Calculated properties

r2SCAN+U run on NaNpF₄ (sodium neptunium fluoride) [I4₁/amd] finished: net spin moment = 0.00 μB/atom
r²SCAN run on intermetallic Zr₄FeGa [P4/mcc] finished: net spin moment = 0.18 μB/atom
r2SCAN+rVV10 run on Sc₇GaI₁₂ (scandium gallium iodide) [R3̄] finished: net spin moment = 0.00 μB/atom
r2SCAN+rVV10 run on Ti₂Te₃ (titanium telluride) [R3̄c] finished: net spin moment = 0.40 μB/atom
r2SCAN+rVV10 run on Cs₂CuMoS₄ (cesium copper molybdenum sulfide) [Fddd] finished: net spin moment = 0.00 μB/atom
r²SCAN run on BaFeN₂ (barium iron nitride) [Cmce] finished: net spin moment = 0.00 μB/atom
r²SCAN run on Na₃Cr₃TaS₈ (sodium chromium tantalum sulfide) [C2/m] finished: net spin moment = 0.07 μB/atom
r²SCAN run on AgCrPuO₆ (silver chromium plutonium oxide) [P3̄1c] finished: net spin moment = 0.33 μB/atom
r²SCAN run on SrIrO₃ (strontium iridium oxide) [Cmcm] finished: net spin moment = 0.00 μB/atom
r²SCAN run on Sc₆TeSe₃ [P2₁/m] finished: net spin moment = 0.08 μB/atom
r2SCAN+rVV10 run on Rb₂(O₂)Br [C2/m] finished: net spin moment = 0.00 μB/atom
r2SCAN+U run on PbMnOsO6 [P-31c] finished: net spin moment = 0.00 μB/atom
r²SCAN run on TlYCu₂F₈ (thallium yttrium copper fluoride) [I422] finished: net spin moment = 0.00 μB/atom
r2SCAN+rVV10 run on KBr₂Cl₄ [I4̄2d] finished: net spin moment = 0.13 μB/atom
r²SCAN run on intermetallic TiNi₄Pt₇ [P1̄] finished: net spin moment = 0.37 μB/atom
r2SCAN+U run on Na₂BaU₂O₇ (sodium barium uranium oxide) [I4/mmm] finished: net spin moment = 0.00 μB/atom
r2SCAN+U run on Ra₂CoB₆O₁₂ [R3̄] finished: net spin moment = 0.14 μB/atom
r²SCAN run on Co3Ir5 [Cmmm] finished: net spin moment = 0.00 μB/atom
r²SCAN run on intermetallic Pd₅Pt₄Zn [Pmmm] finished: net spin moment = 0.11 μB/atom
r2SCAN+U run on CoNb2O6 [C2/m] finished: net spin moment = 0.00 μB/atom
r2SCAN+U run on Y₂CoGeO₆ [P2₁/c] finished: net spin moment = 0.00 μB/atom
r²SCAN run on intermetallic Sc₆Mg₅Ga [Cmmm] finished: net spin moment = 0.08 μB/atom
r²SCAN run on Sc₇S (scandium sulfide) [Cmcm] finished: net spin moment = 0.22 μB/atom
r²SCAN run on Ti4MoCu [P4/mmm] finished: net spin moment = 0.17 μB/atom
r2SCAN+rVV10 run on Tl₂ReBr₄Cl₂ [C2/m] finished: net spin moment = 0.00 μB/atom
r²SCAN run on Cu₆AlO₈Cl [R3̄m] finished: net spin moment = 0.25 μB/atom
r²SCAN run on Ca₂Co₅C₄ (calcium cobalt carbide) [Fmmm] finished: net spin moment = 0.07 μB/atom
r2SCAN+U run on AcMn₂PaO₈ (actinium manganese protactinium oxide) [I4̄] finished: net spin moment = 0.00 μB/atom
r²SCAN run on Cs₂RbPuF₆ (cesium rubidium plutonium fluoride) [Fm3̄m] finished: net spin moment = 0.50 μB/atom
r²SCAN run on Li₄PbRhO₆ (lithium lead rhodium oxide) [C2] finished: net spin moment = 0.08 μB/atom
r²SCAN run on Ba2AgWO6 [C2/m] finished: net spin moment = 0.00 μB/atom
r²SCAN run on KPb2OsO6 [P21/c] finished: net spin moment = 0.10 μB/atom